First-principles data

Q: What does r2SCAN+rVV10 give for C14H10CdN6Zn in Cccm?
A: The gap slope with pressure is -180 meV/GPa, the theoretical gap slope with log volume is 3.07 eV, the theoretical least direct gap slope with log volume is 2.51 eV and the hydrostatic bulk modulus is 17.1 GPa.

Q: What does DFT (r2SCAN) give for Cu3CaO4 in Cmmm?
A: The gap slope with pressure is 3.9 meV/GPa, the theoretical gap slope with log volume is -0.32 eV, the theoretical least direct gap slope with log volume is -0.15 eV, the log moment slope with log volume is 0.15 and the hydrostatic bulk modulus is 81.2 GPa.